{"formula": "CrS2", "sg": "P-3m1", "xc": "LDA", "density of states within about 0.2 eV of the Fermi level [states/eV per atom]": 0.746, "mean Fermi velocity [10⁵ m/s]": 2.422, "spin polarisation near the Fermi level [%]": 82.46, "largest spin moment on one atom [μB]": 2.046}
{"formula": "tetragonal AgCuAu", "sg": "I4mm", "case": "in the AgCuIn lattice", "xc": "MS2", "density of states within about 0.2 eV of the Fermi level [states/eV per atom]": 0.302, "mean Fermi velocity [10⁵ m/s]": 10.64}
{"formula": "trigonal Fe2Pd", "sg": "P-3m1", "xc": "PBEsol", "density of states within about 0.2 eV of the Fermi level [states/eV per atom]": 1.085, "mean Fermi velocity [10⁵ m/s]": 2.701, "spin polarisation near the Fermi level [%]": -72.78, "largest spin moment on one atom [μB]": 2.723}
{"formula": "Au2Sb", "sg": "P4/nmm", "case": "on the lattice of Cu2Sb", "xc": "PBE", "density of states within about 0.2 eV of the Fermi level [states/eV per atom]": 0.295}
{"formula": "tetragonal ordered Hf0.5Zr0.5N", "sg": "P4/nmm", "case": "+1.2% [100]/[001] shear strain", "xc": "vdW-DF-C09", "density of states within about 0.2 eV of the Fermi level [states/eV per atom]": 0.296}
{"formula": "hexagonal close-packed Nb", "xc": "TPSS", "density of states within about 0.2 eV of the Fermi level [states/eV per atom]": 1.377}
{"formula": "tetragonal NiCu2Al3", "sg": "P4/mmm", "case": "in the PtCu2Al3 lattice", "xc": "PBEsol", "density of states within about 0.2 eV of the Fermi level [states/eV per atom]": 0.281}
{"formula": "tetragonal Na2MnCoAs2", "sg": "P-4m2", "case": "+1.6% biaxial strain in (110), no Poisson relaxation", "xc": "PBEsol", "remark": "doubtful", "density of states within about 0.2 eV of the Fermi level [states/eV per atom]": 0.654, "spin polarisation near the Fermi level [%]": 4.39, "largest spin moment on one atom [μB]": 2.467, "energy relative to the unstrained cell [meV/atom]": 2.835, "mean in-plane stress, positive in tension [GPa]": 1.613}
{"formula": "trigonal NbSiC2", "sg": "P3m1", "xc": "PBEsol", "density of states within about 0.2 eV of the Fermi level [states/eV per atom]": 0.226}
{"formula": "tetragonal Cu2Hg2N", "sg": "P4/mmm", "xc": "PBE", "density of states within about 0.2 eV of the Fermi level [states/eV per atom]": 0.361}
{"formula": "cubic V6GaSn", "sg": "Pm-3", "case": "in the ferromagnetic phase", "xc": "PW91", "density of states within about 0.2 eV of the Fermi level [states/eV per atom]": 1.537, "spin polarisation near the Fermi level [%]": -22.92, "largest spin moment on one atom [μB]": 0.219}
{"formula": "hexagonal NiHI", "sg": "P63/mmc", "case": "in the VHI lattice", "xc": "PBEsol", "remark": "doubtful", "density of states within about 0.2 eV of the Fermi level [states/eV per atom]": 0.785}
{"formula": "orthorhombic ScBSb2", "sg": "Pmma", "case": "in the AlBSb2 lattice", "xc": "LDA", "remark": "doubtful: it relaxed to a cell whose proportions differ from the given one's by over 8%", "density of states within about 0.2 eV of the Fermi level [states/eV per atom]": 0.601}
{"formula": "cubic ZrC", "lab value": "shear modulus 172 GPa (single crystal, 298 K), Young's modulus 407 GPa (single crystal), C11 472 GPa (rock salt, single crystal), C12 98.7 GPa (rock salt, single crystal)", "xc": "LDA", "density of states within about 0.2 eV of the Fermi level [states/eV per atom]": 0.156, "mean Fermi velocity [10⁵ m/s]": 5.519, "shear modulus (Hill average) [GPa]": 179.6, "Young's modulus (Hill average) [GPa]": 436.0, "elastic constant C11 [GPa]": 531.9, "elastic constant C12 [GPa]": 115.1}
{"formula": "trigonal RuCo", "sg": "P3m1", "case": "+0.8% uniaxial strain parallel to [0001]", "xc": "PBEsol", "density of states within about 0.2 eV of the Fermi level [states/eV per atom]": 1.033, "spin polarisation near the Fermi level [%]": -11.03, "largest spin moment on one atom [μB]": 1.417, "energy relative to the unstrained cell [meV/atom]": 0.987, "uniaxial stress, positive in tension [GPa]": 3.440}
{"formula": "rhombohedral RhCo", "sg": "R-3m", "case": "(0001) biaxial strain, ε = +3%", "xc": "WC", "density of states within about 0.2 eV of the Fermi level [states/eV per atom]": 1.576, "mean Fermi velocity [10⁵ m/s]": 3.313, "spin polarisation near the Fermi level [%]": -32.06, "largest spin moment on one atom [μB]": 1.915}
{"formula": "trigonal RuCo2Si6", "sg": "P-3m1", "case": "-1.5% uniaxial strain parallel to [0001]", "xc": "PBEsol", "density of states within about 0.2 eV of the Fermi level [states/eV per atom]": 0.365, "energy relative to the unstrained cell [meV/atom]": 1.953, "uniaxial stress, positive in tension [GPa]": -3.003}
{"formula": "tetragonal ordered Ta0.75Nb0.25C", "sg": "I4/mmm", "case": "-2.25% uniaxial strain parallel to [100]", "xc": "optB88-vdW", "density of states within about 0.2 eV of the Fermi level [states/eV per atom]": 0.313}
{"formula": "orthorhombic PtPdSi2", "sg": "Pmn21", "xc": "PBEsol", "density of states within about 0.2 eV of the Fermi level [states/eV per atom]": 0.254}
{"formula": "WNbS3Se", "sg": "P3m1", "xc": "r²SCAN+D3(BJ)-ATM", "density of states within about 0.2 eV of the Fermi level [states/eV per atom]": 0.447}
{"formula": "orthorhombic Sc3IrC4", "sg": "Immm", "xc": "r2SCAN", "density of states within about 0.2 eV of the Fermi level [states/eV per atom]": 0.277}
{"formula": "cubic HfCoSi", "sg": "F-43m", "xc": "WC", "density of states within about 0.2 eV of the Fermi level [states/eV per atom]": 1.718, "mean Fermi velocity [10⁵ m/s]": 1.642, "spin polarisation near the Fermi level [%]": -8.68, "largest spin moment on one atom [μB]": 0.175}
{"formula": "tetragonal MnNiAgCd", "sg": "P4mm", "case": "in the MnNiAgGa lattice", "xc": "PBE", "density of states within about 0.2 eV of the Fermi level [states/eV per atom]": 0.721, "mean Fermi velocity [10⁵ m/s]": 3.549, "spin polarisation near the Fermi level [%]": -53.57, "largest spin moment on one atom [μB]": 3.373}
{"formula": "Li3Ag3PAs", "sg": "P3m1", "xc": "r²SCAN+rVV10", "density of states within about 0.2 eV of the Fermi level [states/eV per atom]": 0.027}